| formula | space group | theory | ΔEf [eV per atom] |
|---|---|---|---|
| MgNNa | Pnma | r2SCAN | -0.4 |
| AlCoFe4Si4 | P4mm | r2SCAN | -0.3 |
| InO4W | Cmmm | r2SCAN+U | -2.1 |
| beta-mercuric iodate | - | r2SCAN+rVV10 | -0.4 |
| Hg3Mg3Rb4Te8 | I222 | r2SCAN+rVV10 | -0.9 |
| Cu3ZnS3Cl | R3m | r2SCAN | -0.5 |
| Ta2Mo4C3N3 | Imm2 | r2SCAN | -0.6 |
| Ca2Se3TeY2 | R-3m | r2SCAN | -2.0 |
| H8Sn2Ti5 | Cmmm | r2SCAN | -0.4 |
| AgGe2P3 | Cmc21 | r2SCAN | 0.1 |
| GaO3Sc | Pna2_1 | r2SCAN | -2.9 |
| ZnIn2P4 | I-42d | r2SCAN+rVV10 | -0.2 |